First-principles data

At the transition-state theory on optB88-vdW//r²SCAN+rVV10 level, the reaction O-[C4H12NSi]* + MoF6 → O-MoF5* + [C4H12NSi]F at a full inhibitor layer of bis(dimethylamino)dimethylsilane (bound by SiMe2(NMe2)2 + H* → SiC4H12N* + C2H7N; 2.1 per nm²) on amorphous SiO$_{2}$ with 4.1 OH per 100 Å² of surface (1.45 nm² surface unit cell, gas-phase pressure of 10 Pa) (remark: not checked against measurements; one patch of a glass that a learned potential made; the slab has a lower form; with estimated vibrations) shows a log k (base 10, k in s⁻¹) for the surface reaction from the adsorbed state at 400 °C of -4.6.